Calculated properties

Formula & Space group & Theory & Result \\
\hline
KP & P212121 & r²SCAN+rVV10 & average atomic basin volume of potassium from Bader analysis 22.2 Å3; average atomic basin volume of phosphorus from Bader analysis 32.2 Å3 \\
Zr4PTe5 & #12 & r²SCAN+rVV10 & average atomic basin volume of zirconium from Bader analysis 14.9 Å3; average atomic basin volume of phosphorus from Bader analysis 24.7 Å3; average atomic basin volume of tellurium from Bader analysis 36.3 Å3 \\